{"formula": "Fe4NbY", "sg": "F-43m", "xc": "GGA-PBE", "average DOS within approximately ±0.2 eV of the Fermi level [states/eV per atom]": 0.822, "DOS spin polarization near EF [%]": -18.91, "maximum site-projected spin moment [μ_B]": 1.782}
{"formula": "HfZr3O8", "sg": "Pmmm", "case": "at 6 GPa", "xc": "WC", "remark": "doubtful", "directionally averaged hole effective mass (harmonic mean) [m_0]": 0.705}
{"formula": "Ti2W3", "sg": "C2/m", "xc": "GGA-PBEsol", "mean atomic volume [Å³ per atom]": 15.7}
{"formula": "GeNi4Si3Ti4", "sg": "Pm", "case": "external pressure of 4 GPa", "xc": "GGA-PBE", "average DOS within approximately ±0.4 eV of the Fermi level [states/eV per atom]": 0.516}
{"formula": "BCd3N3", "sg": "P4/mmm", "xc": "GGA-PBEsol", "average DOS within approximately ±0.2 eV of the Fermi level [states/eV per atom]": 0.080}
{"formula": "Cu3AuCl4", "sg": "I4/mmm", "xc": "GFN1-xTB (tight binding)", "remark": "without LO-TO splitting", "top zone-centre optical mode [cm-1]": 253}
{"formula": "CGe3Si4", "sg": "Amm2", "case": "+1.6% [010] uniaxial strain", "xc": "GGA-PBEsol", "mean atomic volume [Å³ per atom]": 18.4}
{"formula": "AlGaInP3", "sg": "P3m1", "case": "(0001) biaxial strain, ε = +3%", "xc": "GGA-PBEsol", "remark": "doubtful", "mean high-frequency relative permittivity": 10.66}
{"formula": "Mo2SSe3", "sg": "P-6m2", "xc": "PBE+D3(BJ)", "D_calc [g/cm³]": 6.679, "nearest-neighbor distance averaged over all atoms [Å]": 2.486, "a [Å]": 3.244, "c [Å]": 25.15, "average of the 6 shortest interatomic distances from the Mo site [Å]": 2.495}
{"formula": "CdH4MgO4", "case": "2D slab, biaxial in-plane strain ε = +2%", "xc": "HSE06@PBE", "theoretical Eg (direct) [eV]": 4.327}
{"formula": "RuSeTe", "sg": "Pmn21", "xc": "MACE-MPA-0 (machine-learned potential)", "Voigt–Reuss–Hill shear modulus [GPa]": 68.53, "Young's modulus (Voigt–Reuss–Hill average) [GPa]": 176.1, "Poisson's ratio νH in the Hill approximation": 0.285, "aggregate compressional wave velocity VP [km/s]": 5.319, "transverse sound velocity vt of the polycrystalline aggregate [km/s]": 2.917, "Debye characteristic temperature from elastic data [K]": 350.1}
{"formula": "Cr4Sb2Tm", "sg": "P42nm", "xc": "GGA-PBE", "E_form [eV atom⁻¹]": 0.00}
{"formula": "AlCNZr", "sg": "P4/mmm", "case": "(001) biaxial strain, ε = -0.75%", "xc": "PET-OMAD-S (machine-learned potential)", "E_strained − E_unstrained [meV per atom]": 2.273, "average in-plane stress (tensile positive) [GPa]": -4.483}
{"formula": "HfO6Pb2Zr", "sg": "R3m", "case": "external pressure of 6 GPa", "xc": "RPBE", "theoretical Eg (direct) [eV]": 3.047}
{"formula": "Al4SSe3", "sg": "P3m1", "case": "lattice fixed to that of Ga4Se3S", "xc": "HSE", "theoretical energy band gap [eV]": 1.73}
{"formula": "PbSrTi2O6", "sg": "Amm2", "xc": "GGA-PBE", "remark": "doubtful", "effective mass of electrons [m_0]": 1.02}
{"formula": "cubic strontium zirconate", "sg": "Pm-3m", "case": "external pressure of 5 GPa", "xc": "DFT-LDA", "theoretical Eg (direct) [eV]": 3.525}
{"formula": "GaInO3", "sg": "R3c", "case": "(0001) biaxial strain, ε = +3%", "xc": "GGA-PBE", "theoretical Eg (direct) [eV]": 1.157, "experiment": "unstrained GaInO3 (β-Ga2O3 type, C2/m): band gap 3.3 eV (approximate)"}
{"formula": "MoNbO5", "sg": "I4mm", "xc": "DFT-LDA", "average DOS within approximately ±0.2 eV of the Fermi level [states/eV per atom]": 0.280}
{"formula": "Cu2MgSe2", "sg": "P-4m2", "xc": "PET-OMAD-S (machine-learned potential)", "E_form [eV atom⁻¹]": -0.46}
{"formula": "In4OTe5", "sg": "Cm", "xc": "GGA-PBEsol", "bulk elastic modulus [GPa]": 19}
{"formula": "CdMgO4Zn2", "sg": "P3m1", "xc": "DFT-LDA", "theoretical energy band gap [eV]": 0.31}
{"formula": "21R-silicon carbide", "sg": "R3m", "xc": "WC", "effective mass of electrons [m_0]": 0.46, "experiment": "SiC (phase not stated): electron mass 0.6 m_e"}
{"formula": "gamma-Li3AsO4", "sg": "Pnma", "case": "-1.5% biaxial strain in the (001) plane", "xc": "SevenNet-0+D3(BJ) (machine-learned potential)", "E_strained − E_unstrained [meV per atom]": 1.992, "average in-plane stress (tensile positive) [GPa]": -2.003}
{"formula": "CoNiP2", "sg": "P4/mmm", "xc": "r²SCAN", "average DOS within approximately ±0.2 eV of the Fermi level [states/eV per atom]": 0.518, "mean Fermi speed [10⁵ m/s]": 4.454}
{"formula": "AlAsO4", "sg": "I-4", "xc": "GGA-PBEsol", "lowest optical-branch frequency at the BZ center (negative for an imaginary mode) [cm-1]": 135.2}
{"formula": "GeSc2Se4", "case": "sheet, +0.75% biaxial strain in its plane", "xc": "HSE", "theoretical energy band gap [eV]": 0.49}
{"formula": "Al4SSeTe2", "sg": "P3m1", "case": "(0001) biaxial strain, ε = +1.5%", "xc": "CHGNet 0.3.0+D3(BJ) (machine-learned potential)", "lowest optical-branch frequency at the BZ center (negative for an imaginary mode) [cm-1]": -25.75}
{"formula": "NbO8Ti3", "sg": "Pmm2", "case": "(010) plane strained biaxially by +2.4%, remaining dimensions unchanged", "xc": "MACE-MPA-0 (machine-learned potential)", "E_strained − E_unstrained [meV per atom]": 13.86, "average in-plane stress (tensile positive) [GPa]": 4.788}
{"formula": "t-zirconia", "case": "external pressure of 2.5 GPa", "xc": "r²SCAN", "remark": "doubtful", "directionally averaged hole effective mass (harmonic mean) [m_0]": 1.528}
{"formula": "BaPbCrNbO6", "sg": "F-43m", "xc": "GGA-PBE", "E_form [eV atom⁻¹]": -2.31}
{"formula": "HfO4Zr", "sg": "P-4m2", "case": "external pressure of 9 GPa", "xc": "r²SCAN", "theoretical Eg (direct) [eV]": 4.988}